Relaxed structures from a DFT study of the reaction O-Sn(tBu)(NMe2)2* + H2O → O-Sn(tBu)(NMe2)(OH)* + HNMe2 (co-reactant's ligand exchange; following O-H* + Sn(tBu)(NMe2)3 → O-Sn(tBu)(NMe2)2* + HNMe2; the grafted Sn is bonded to one O of the surface) on α-cristobalite SiO2(101) with 4.9 single silanols per nm²

They can include metastable forms, forms that only their symmetry keeps from distorting, and reference structures, such as a clean host or a free molecule. Many lattices were held, and may come from another functional. Learned potentials proposed many of the starting structures, and made any amorphous part.

A slab (6 C, 31 H, 1 N, 65 O, 32 Si and 1 Sn atoms), relaxed in r2SCAN+rVV10 with the first 40 atoms held:
136
Lattice="12.8567 0 0 -2.0524 12.6918 0 0 0 25" pbc="T T F"
H 7.08 2.814 6
H 3.353 5.987 6
H -0.375 9.16 6
H 8.755 12.333 6
H 1.73 0.184 6.474
H 10.859 3.357 6.474
H 7.132 6.53 6.474
H 3.405 9.703 6.474
O 5.86 1.102 7.332
O 2.133 4.275 7.332
O 11.262 7.448 7.332
O 7.535 10.621 7.332
Si 6.589 2.542 7.355
Si 2.862 5.715 7.355
Si -0.866 8.888 7.355
Si 8.264 12.061 7.355
Si 2.254 0.295 7.843
O 9.267 0.518 7.774
Si 11.383 3.467 7.843
O 5.539 3.691 7.774
Si 7.656 6.64 7.843
O 1.812 6.864 7.774
Si 3.929 9.813 7.843
O 10.941 10.037 7.774
O 0 2.816 7.898
O 9.129 5.989 7.898
O 5.402 9.162 7.898
O 1.675 12.335 7.898
Si 5.232 0.017 8.345
O 2.383 1.84 8.29
Si 1.505 3.19 8.345
O 11.512 5.013 8.29
Si 10.634 6.363 8.345
O 7.785 8.186 8.29
Si 6.907 9.536 8.345
O 4.058 11.358 8.29
O 7.806 2.577 8.414
O 4.078 5.75 8.414
O 0.351 8.923 8.414
O 9.481 12.096 8.414
Si 10.776 11.238 8.846
Si 9.109 1.72 8.856
O 10.408 2.678 8.865
Si 5.377 4.891 8.86
O 6.682 5.845 8.866
Si 1.651 8.066 8.854
O 2.957 9.018 8.866
O -0.774 12.188 8.868
O 5.24 0.645 9.84
O 1.511 3.857 9.805
O 10.671 7.004 9.824
O 6.962 10.166 9.824
O 10.521 10.657 10.331
O 8.947 1.152 10.363
O 5.179 4.338 10.37
O 1.448 7.503 10.357
O 0.134 2.133 11.235
O 9.221 5.308 11.211
O 5.496 8.474 11.203
O 1.754 11.657 11.226
Si 4.597 0.38 11.303
Si 0.872 3.579 11.251
Si 9.994 6.733 11.255
Si 6.281 9.893 11.252
O -0.185 4.753 11.604
O 8.957 7.923 11.591
O 5.259 11.099 11.567
O 3.596 1.585 11.696
Si 11.047 10.831 11.848
Si 9.416 1.352 11.903
Si 5.648 4.523 11.913
Si 1.917 7.704 11.895
O -0.344 10.182 11.99
O 7.134 3.933 12.136
O 3.397 7.103 12.119
O 10.899 0.775 12.175
O 9.499 2.915 12.307
O 2.065 3.654 12.326
O 5.758 6.087 12.324
O 2.016 9.257 12.321
O -1.673 12.386 12.264
O 5.78 0.355 12.417
Si 12.463 1.109 12.386
Si 8.68 4.302 12.37
O 11.143 6.757 12.395
Si 4.94 7.477 12.364
O 7.425 9.904 12.399
Si 1.171 10.641 12.356
Si -0.393 5.886 12.743
Si 8.749 9.04 12.747
Si 5.066 12.2 12.74
O 8.366 0.537 12.827
Si 3.323 2.746 12.805
O 0.878 6.88 12.831
O 10.019 10.041 12.827
O 4.63 3.714 12.873
O -0.099 1.786 13.84
O 8.908 5.038 13.815
O 5.147 8.24 13.798
O 1.285 11.392 13.757
H 0.849 1.869 14.066
H 4.954 10.438 14.068
O 2.818 2.167 14.214
H 9.816 4.993 14.15
O -0.742 5.174 14.17
H 8.681 7.362 14.216
H 6.034 8.177 14.179
O 8.452 8.3 14.169
O 4.907 11.404 14.159
H -0.372 4.295 14.319
H -0.561 9.129 14.413
H 3.236 1.47 14.858
H -1.769 11.332 15.021
H 5.676 0.55 15.422
C -0.46 8.905 15.479
H 0.44 8.3 15.624
Sn 1.304 11.284 15.726
H -1.325 8.288 15.76
H 3.716 10.789 15.759
N 3.677 0.619 16.092
C -1.71 11.002 16.062
C 5.094 0.969 16.245
H 5.197 2.061 16.213
O 2.974 10.38 16.229
C -0.464 10.168 16.34
H 10.257 10.386 16.251
H -1.774 11.882 16.708
H 1.816 0.968 17.026
H 5.522 0.608 17.19
C 2.875 1.199 17.173
H 2.981 2.291 17.157
C -0.343 9.816 17.818
H 0.559 9.235 18.029
H -1.209 9.206 18.111
H 3.178 0.847 18.17
H -0.337 10.706 18.455

A slab (6 C, 31 H, 1 N, 65 O, 32 Si and 1 Sn atoms), relaxed in r2SCAN+rVV10 with the first 40 atoms held:
136
Lattice="12.8567 0 0 -2.0524 12.6918 0 0 0 25" pbc="T T F"
H 7.08 2.814 6
H 3.353 5.987 6
H -0.375 9.16 6
H 8.755 12.333 6
H 1.73 0.184 6.474
H 10.859 3.357 6.474
H 7.132 6.53 6.474
H 3.405 9.703 6.474
O 5.86 1.102 7.332
O 2.133 4.275 7.332
O 11.262 7.448 7.332
O 7.535 10.621 7.332
Si 6.589 2.542 7.355
Si 2.862 5.715 7.355
Si -0.866 8.888 7.355
Si 8.264 12.061 7.355
Si 2.254 0.294 7.843
O 9.266 0.518 7.774
Si 11.383 3.467 7.843
O 5.539 3.691 7.774
Si 7.656 6.64 7.843
O 1.812 6.864 7.774
Si 3.929 9.813 7.843
O 10.942 10.037 7.774
O 0 2.816 7.898
O 9.129 5.989 7.898
O 5.402 9.162 7.898
O 1.675 12.335 7.898
Si 5.232 0.017 8.345
O 2.383 1.84 8.29
Si 1.505 3.19 8.345
O 11.512 5.013 8.29
Si 10.634 6.363 8.345
O 7.785 8.186 8.29
Si 6.907 9.536 8.345
O 4.058 11.358 8.29
O 7.806 2.577 8.414
O 4.078 5.75 8.414
O 0.351 8.923 8.414
O 9.48 12.096 8.414
Si 5.378 4.891 8.85
Si 10.773 11.238 8.848
Si 9.109 1.72 8.852
O 10.409 2.678 8.866
O 6.68 5.849 8.866
Si 1.653 8.065 8.855
O 2.954 9.022 8.867
O -0.773 12.185 8.87
O 5.241 0.637 9.839
O 1.546 3.834 9.821
O 10.685 7.009 9.82
O 6.91 10.186 9.826
O 5.194 4.286 10.337
O 10.493 10.672 10.334
O 8.943 1.152 10.356
O 1.482 7.479 10.354
O 0.157 2.101 11.212
O 9.237 5.313 11.196
O 5.497 8.51 11.249
Si 4.612 0.387 11.306
Si 0.899 3.543 11.263
Si 10.019 6.73 11.255
Si 6.28 9.928 11.287
O 1.78 11.66 11.292
O -0.152 4.723 11.611
O 8.989 7.921 11.601
O 3.601 1.595 11.675
O 5.268 11.116 11.695
Si 11.061 10.815 11.84
Si 9.443 1.361 11.884
Si 5.696 4.504 11.861
Si 1.956 7.675 11.892
O -0.331 10.151 11.895
O 10.915 0.744 12.124
O 7.172 3.893 12.098
O 5.824 6.075 12.2
O 3.434 7.081 12.154
O 9.569 2.926 12.273
Si 8.711 4.291 12.346
O 2.037 9.233 12.304
O -1.645 12.366 12.283
O 5.793 0.411 12.411
Si 12.472 1.081 12.359
O 2.051 3.585 12.393
O 11.175 6.734 12.387
Si 4.991 7.446 12.368
O 7.474 9.929 12.38
Si 1.159 10.595 12.351
Si -0.363 5.863 12.742
Si 8.773 9.045 12.746
O 8.393 0.596 12.838
Si 3.38 2.747 12.799
O 4.66 3.742 12.837
O 0.911 6.857 12.83
O 10.062 10.022 12.844
Si 5.079 12.277 12.813
O -0.142 1.792 13.811
O 8.915 5.017 13.799
O 1.129 11.236 13.809
O 5.243 8.066 13.85
H 0.781 1.807 14.111
H 9.818 4.97 14.148
H 6.168 8.203 14.105
O -0.704 5.155 14.172
H 8.678 7.379 14.231
O 8.43 8.311 14.163
O 3.031 2.137 14.253
H -0.371 4.257 14.295
O 4.92 11.718 14.32
H 4.367 10.931 14.56
H 3.704 1.602 14.745
H 2.006 8.592 14.867
H 5.546 0.402 15.244
H -1.195 12.386 15.152
H 3.563 8 15.452
H -0.987 9.886 15.518
O 4.668 0.517 15.646
C 2.733 8.675 15.68
Sn 1.717 11.43 15.673
N 3.24 10.05 15.778
C -0.997 12.554 16.213
H 1.515 0.848 16.331
H 2.256 8.335 16.613
C -0.808 10.084 16.579
H 5.037 9.551 16.729
H -1.967 12.574 16.728
C -0.143 11.44 16.805
C 4.159 10.183 16.909
H -0.223 9.257 16.994
H 4.506 11.215 17.001
H 11.07 10.081 17.079
H 3.714 9.868 17.866
C 0.15 11.68 18.28
H 0.646 12.64 18.45
H 0.771 10.89 18.713
H -0.797 11.694 18.837

A slab (6 C, 31 H, 1 N, 65 O, 32 Si and 1 Sn atoms), relaxed in r2SCAN+rVV10 with the first 40 atoms held:
136
Lattice="12.8567 0 0 -2.0524 12.6918 0 0 0 25" pbc="T T F"
H 7.08 2.814 6
H 3.353 5.987 6
H -0.375 9.16 6
H 8.755 12.333 6
H 1.73 0.184 6.474
H 10.859 3.357 6.474
H 7.132 6.53 6.474
H 3.405 9.703 6.474
O 5.86 1.102 7.332
O 2.133 4.275 7.332
O 11.262 7.448 7.332
O 7.535 10.621 7.332
Si 6.589 2.542 7.355
Si 2.862 5.715 7.355
Si -0.866 8.888 7.355
Si 8.264 12.061 7.355
Si 2.254 0.295 7.843
O 9.267 0.518 7.774
Si 11.383 3.467 7.843
O 5.539 3.691 7.774
Si 7.656 6.64 7.843
O 1.812 6.864 7.774
Si 3.929 9.813 7.843
O 10.941 10.037 7.774
O 0 2.816 7.898
O 9.129 5.989 7.898
O 5.402 9.162 7.898
O 1.675 12.335 7.898
Si 5.232 0.017 8.345
O 2.383 1.84 8.29
Si 1.505 3.19 8.345
O 11.512 5.013 8.29
Si 10.634 6.363 8.345
O 7.785 8.186 8.29
Si 6.907 9.536 8.345
O 4.058 11.358 8.29
O 7.806 2.577 8.414
O 4.078 5.75 8.414
O 0.351 8.923 8.414
O 9.481 12.096 8.414
Si 1.646 8.06 8.844
Si 10.78 11.245 8.845
Si 9.104 1.718 8.852
O 10.41 2.671 8.868
Si 5.381 4.895 8.851
O 6.683 5.85 8.865
O 2.951 9.015 8.87
O -0.77 12.192 8.869
O 5.241 0.658 9.831
O 1.546 3.801 9.836
O 10.673 7.003 9.826
O 6.944 10.159 9.836
O 8.897 1.129 10.342
O 1.404 7.421 10.306
O 5.208 4.336 10.354
O 10.562 10.712 10.355
O 9.341 5.254 11.247
O 1.854 11.605 11.23
Si 4.645 0.357 11.304
O 0.167 2.07 11.265
Si 0.933 3.502 11.293
Si 10.066 6.7 11.287
O 5.537 8.464 11.259
Si 6.335 9.874 11.302
O 3.599 1.515 11.735
O -0.129 4.666 11.652
O 9.017 7.863 11.673
O 5.316 11.054 11.708
Si 1.983 7.572 11.805
Si 9.438 1.282 11.86
Si 5.737 4.513 11.875
O 3.46 6.939 11.911
Si -1.731 10.823 11.861
O 10.918 0.635 11.991
O -0.259 10.181 11.968
O 7.214 3.887 12.05
O 2.113 9.132 12.189
O 9.584 2.837 12.278
O 5.846 6.063 12.327
Si 4.95 7.407 12.342
Si 1.295 10.521 12.3
O 5.841 0.382 12.389
Si 12.428 1.049 12.369
O 2.102 3.537 12.401
Si 8.757 4.224 12.362
O 11.259 6.736 12.381
O 7.515 9.851 12.409
O -1.608 12.363 12.401
O 8.434 0.498 12.85
Si 3.443 2.718 12.823
O 4.715 3.708 12.821
Si -0.314 5.83 12.76
O 0.992 6.786 12.819
Si 8.845 9.018 12.799
O 10.114 10.024 12.832
Si 5.086 12.21 12.823
O 12.546 1.792 13.818
O 8.905 4.895 13.837
O 5.01 8.041 13.836
O 1.515 11.115 13.76
H 4.921 8.996 13.948
H 9.809 4.998 14.167
O -0.659 5.158 14.206
H -0.568 12.555 14.233
O 3.319 2.194 14.339
H -0.353 4.249 14.326
O 8.755 8.39 14.289
O 4.849 11.511 14.262
H 8.228 7.59 14.389
H 0.1 1.316 14.552
H 2.658 1.513 14.592
H -1.158 9.377 14.56
H 0.354 8.45 14.679
H 4.066 11.775 14.805
O 1.742 0.146 15.13
C -0.503 8.829 15.242
H -1.074 7.959 15.595
Sn 1.017 11.383 15.631
H 4.594 1.445 15.953
N 2.856 12.069 16.258
C -0.085 9.656 16.45
H 10.926 10.824 16.531
C 5.079 0.775 16.662
H 6.153 1.003 16.664
H 1.668 8.42 16.867
H 3.418 10.127 16.888
C -1.302 10.211 17.182
C 3.525 11.169 17.201
H 4.598 11.398 17.203
C 0.801 8.841 17.383
H 10.943 9.368 17.529
H 4.698 0.974 17.674
H 0.212 7.997 17.765
H -1.027 10.805 18.059
H 1.151 9.417 18.244
H 3.159 11.267 18.234
